First-principles data

Ag1 Hg1 La4 Mg1 Sn1 (Pmmm); OFR2 (remark: doubtful: the cell and its end members may not have kept one structure); enthalpy of mixing ΔH_mix from the Pmmm end members Mg2La4HgSn and Ag2La4HgSn: 17.88 meV per atom